First-principles data

[r2SCAN+rVV10] BaYAuSe₂S in Cmcm, no. 63: field gradient Vzz (Au) = -5.26 ×10²¹ V/m², field gradient's asymmetry (Au) = 0.63, quadrupole coupling size (Au) = 69.6 MHz, highest NQR line (Au) = 37.1 MHz
[r2SCAN meta-GGA] Pd₁₄AuTe in Amm2, no. 38: field gradient Vzz (Au) = 16.3 ×10²¹ V/m², field gradient's asymmetry (Au) = 0.29, quadrupole coupling size (Au) = 215 MHz, highest NQR line (Au) = 109 MHz
[r2SCAN meta-GGA] Sr₃AuIn₃Ge₂ in P-62m, no. 189: field gradient Vzz (Au) = -2.16 ×10²¹ V/m², field gradient's asymmetry (Au) = 0.00
[r2SCAN meta-GGA] La₂RhIr in Amm2, no. 38: field gradient Vzz (Ir) = 18.1 ×10²¹ V/m², field gradient's asymmetry (Ir) = 0.27, quadrupole coupling size (Ir) = 357 MHz, highest NQR line (Ir) = 180 MHz
[r2SCAN meta-GGA] LaPtAuAl₅ in Imm2, no. 44: field gradient Vzz (Pt) = 4.16 ×10²¹ V/m², field gradient's asymmetry (Pt) = 0.70
[r2SCAN meta-GGA] Ca₅Cu₂Au in I4/mcm, no. 140: field gradient Vzz (Au) = -14.2 ×10²¹ V/m², field gradient's asymmetry (Au) = 0.00, quadrupole coupling size (Au) = 188 MHz, highest NQR line (Au) = 93.9 MHz
[r2SCAN meta-GGA] HfAuSi in Cmcm, no. 63: field gradient Vzz (Hf) = 5.37 ×10²¹ V/m², field gradient Vzz (Au) = -5.82 ×10²¹ V/m², field gradient's asymmetry (Au) = 0.89
[r2SCAN+rVV10] C₃H₁₀HgI₃N in P2₁/c, no. 14: field gradient Vzz (Hg) = -19.6 ×10²¹ V/m², field gradient's asymmetry (Hg) = 0.95
[r2SCAN+rVV10] Ca₅Au₂Sb₅ in C2/m, no. 12: field gradient Vzz (Au) = 34.3 ×10²¹ V/m², field gradient's asymmetry (Au) = 0.05, quadrupole coupling size (Au) = 453 MHz, highest NQR line (Au) = 227 MHz
[r2SCAN meta-GGA] CaAuP in P6₃/mmc, no. 194: field gradient Vzz (Au) = 52.5 ×10²¹ V/m², field gradient's asymmetry (Au) = 0.00, quadrupole coupling size (Au) = 694 MHz, highest NQR line (Au) = 347 MHz
[r2SCAN meta-GGA] LaNi₃AuGa in P2/m, no. 10: field gradient Vzz (Au) = -24.4 ×10²¹ V/m², field gradient's asymmetry (Au) = 0.78
[r2SCAN meta-GGA] BaAu₂Ga₂Sn in P-3m1, no. 164: field gradient Vzz (Au) = 12.6 ×10²¹ V/m², field gradient's asymmetry (Au) = 0.00